DFT results

compound  space group  case  theory  remark  result
CsRb4I5  Immm  -  HSE12s  -  bulk modulus B0 10 GPa
Nb6C2N  No. 149  -  r2SCAN  -  ρ_calc 7.937 g/cm3; mean nearest-neighbour (NN) spacing 2.173 Å; unit cell dimension a 5.387 Å; cell length c 4.958 Å; average distance between N and its 6 nearest neighbours 2.168 Å; average distance between C and its 6 nearest neighbours 2.189 Å
KAgTe  No. 129  -  BEEF-vdW  -  cell volume per atom 32.4 Å³ per atom
RhTaO4  Cmmm  -  MS-PBEl  -  density of states within about 0.2 eV of the Fermi energy 0.071 states/eV per atom
Ag2AlBS4  No. 82  -  DD-r2SCANH  -  computed band gap 3.67 eV
SnSe2  No. 43  -  MACE-MPA-0 (machine-learned potential)  without LO-TO splitting  ω_max(Γ) 232 1/cm
Ti7MnGe4  No. 12  -  PET-OMAD-S (machine-learned potential)  -  cell volume per atom 15.1 Å³ per atom
BaSrAsI  No. 160  -0.8% biaxial strain in the (11-20) plane  LDA  -  cell volume per atom 35.6 Å³ per atom
Ti2NbAl9  No. 164  -  r2SCAN  -  vL (polycrystal) 7.668 km/s; transverse elastic wave velocity in the polycrystal 4.502 km/s; θD from the mean sound velocity 595.5 K
K3AgZn2Se4  No. 8  -  HSE06  -  computed band gap 2.34 eV
Ti2Pd2GeSi  No. 160  +1.2% biaxial strain in the (0001) plane  r2SCAN  -  relative change in the (0001) interplanar spacing -0.861 %
Zn2HfTiN4  P2/m  -  N12  -  Hill-averaged shear modulus GH 76.99 GPa; Young's modulus (Voigt–Reuss–Hill average) 206.9 GPa; highest Gamma-point phonon wavenumber of the calculated cell 679.1 1/cm; Hill-averaged Poisson ratio 0.344; vL (polycrystal) 6.205 km/s; transverse elastic wave velocity in the polycrystal 3.027 km/s
Mn3FeNi2Ge2  Fmmm  -  r2SCAN  -  net magnetization 1.50 μ_B/atom
Y2Mn2CoRuGe4  No. 21  -  MACE-MPA-0 (machine-learned potential)  -  cell volume per atom 17.1 Å³ per atom
ZrPt2Ni  No. 123  -  r2SCAN  -  density of states within about 0.4 eV of the Fermi energy 0.359 states/eV per atom; highest Gamma-point phonon wavenumber of the calculated cell 218.9 1/cm
SrHfO3  No. 148  -  HSE06+BSE  -  real part of the complex refractive index at 589 nm with excitonic effects 2.004